| Formula | Case | Method | Remark | Result |
|---|---|---|---|---|
| amorphous In-Zn oxide (In:Zn = 1:5) | O atom (neighbours Zn at 1.96 Å (which has 4 O), Zn at 1.97 Å (4 O), Zn at 2.09 Å (5 O), In at 2.10 Å (5 O)), defect-free, quenched sample 4 | HSE06 ΔSCF on r²SCAN geometries | not checked against measurements; a learned potential made the glass | O 1s XPS binding energy shift vs. the mean over O atoms in the defect-free film -0.42 eV |
| cubic yttrium oxide | (Zr_Y + Ge_Y) complex, charge -2, on the Y site with 6 O at 2.25 to 2.33 Å and the Y site with 6 O at 2.28 Å, atom: O with 1 Zr at 1.97 Å and 2 Y at 2.21 to 2.32 Å, 2.0 Å from the defect | r²SCAN ΔSCF | such values missed their lab check | O 1s core-level shift relative to the perfect crystal -0.95 eV; initial-state contribution to the O 1s core-level shift relative to the perfect crystal -0.75 eV; core-hole screening component of the oxygen 1s XPS chemical shift vs. the defect-free crystal -0.20 eV |